Calculated properties

When tricarbonyl(2,3-dimethylbutadiene)ruthenium adsorbed on a full inhibitor layer of (dimethylamino)trimethylsilane (bound by SiMe3(NMe2) + H* → SiC3H9* + C2H7N; 2.8 per nm²) on amorphous SiO2 with 4.1 OH per nm² (1.45 nm² cell) is calculated with rev-vdW-DF2//r2SCAN+rVV10 (remark: not checked against measurements; one patch of a glass that a learned potential made; the slab has a lower form), the energy of molecular adsorption, with negative values meaning bound is -0.51 eV.